Computed values

Task: estimate the HSE06 hybrid DFT result for MoK<sub>3</sub>F<sub>6</sub> in No. 225.
Answer: computed E<sub>g</sub> (direct) 3.63 eV